compound & system & method & remark & ¹⁷O QCC (C_Q) [MHz] \\
\hline
amorphous InGaZnO4 (cooled at 270 K/ps) & O atom (bonded to 1 Ga and 2 Zn; 3.28 Å from the defect) at an O vacancy holding one H (charge -1; as H on metal; the missing O was bonded to 1 In and 3 Zn; nearest metals In at 1.6 Å, In at 1.8 Å, Zn at 2.0 Å, Zn at 3.6 Å and In at 3.9 Å) & HSE06 on r²SCAN geometries & such values missed their lab check; a learned potential made the glass; metals trap two of the electrons, and in HSE06 such forms are almost never as stable as charge +1; includes a lasting rearrangement of the glass & 4.49 \\